DFT results

Calculations on the W-Mo-Pt compound WMoPt3 (C2/m) with r²SCAN yield a width of hyperbolic range of 0.00 eV and a mean interband ε2 from 800 to 2500 nm of 67.

Calculations on yttrium palladium platinum germanide (Y2PdPt3Ge4) (P-4m2) with r²SCAN yield a width of hyperbolic range of 0.00 eV and a mean interband ε2 from 800 to 2500 nm of 32.